Calculated properties

| formula | functional | E<sub>act</sub> vs. separately adsorbed reactants [eV] |
|---|---|---|
| cyclo[CCH(O)CH<sub>2</sub>CH<sub>2</sub>CCHCHCH<sub>2</sub>](ads) + O(ads) → cyclo[CCH(O)CH<sub>2</sub>CH<sub>2</sub>CCHCHCH](ads) + OH(ads) on Rh(100) | RPBE//rev-vdW-DF2 | 1.11 |